Tl2BaSe4 [No. 66]
functional: TM
E_form: -0.79 eV per atom

InAl2Y6Li3 [No. 71]
functional: DFT-HSE06
E_form: -0.34 eV per atom

CaAuZn2 [R3m]
functional: DFT-r2SCAN
E_form: -0.43 eV per atom

AuBa2N [No. 160]
functional: SCAN
remark: doubtful: it includes the strain energy of another functional's geometry
E_form: -0.74 eV per atom

Al3As2Sb [No. 156]
functional: SCAN+rVV10
E_form: -0.41 eV per atom

PtPdK4S4 [No. 8]
functional: DFT-PBEsol
E_form: -0.95 eV per atom

Sr3P2 [C2/m]
functional: PET-OMat-S (machine-learned potential)
E_form: -1.07 eV per atom
measured: Sr3P2 (phase not stated): formation enthalpy -152 kcal/mol (298 K)

CeSnO4 [P4/nmm], 2 + 2 superlattice
functional: LAK
E_form: -2.72 eV per atom